{"formula": "clean a-HfO2", "case": "top Hf atom (originally bonded to 5 O) carrying 1 hfac (the surface has 1 H on its O atoms), 1.19 nm² cell", "xc": "r²SCAN+rVV10", "remark": "one patch of a glass that a learned potential made", "Bader charge of the Hf atom [e]": 2.74, "total Bader charge on the ligands [e]": -0.77, "outward displacement Δz of the hafnium atom [Å]": 0.11, "length of the shortest bond between Hf and a surface atom [Å]": 2.04, "no. of Hf-surface bonds left": 5}
{"formula": "(100) HfF4 with one additional HfF4 unit", "case": "added Hf atom (originally bonded to 6 F) carrying 3 Br (the surface has 3 F fewer), 1.52 nm² cell", "xc": "r²SCAN+rVV10", "Bader charge of the Hf atom [e]": 2.56, "total Bader charge on the ligands [e]": -1.66, "outward displacement Δz of the hafnium atom [Å]": 0.23, "length of the shortest bond between Hf and a surface atom [Å]": 2.04, "no. of Hf-surface bonds left": 3}
{"formula": "(100) HfF4 with one additional HfF4 unit", "case": "added Hf atom (originally bonded to 6 F) carrying 1 C2H5 (the surface has 1 F fewer), 1.52 nm² cell", "xc": "r²SCAN+rVV10", "Bader charge of the Hf atom [e]": 2.71, "total Bader charge on the ligands [e]": -0.44, "outward displacement Δz of the hafnium atom [Å]": -0.01, "length of the shortest bond between Hf and a surface atom [Å]": 2.05, "no. of Hf-surface bonds left": 4}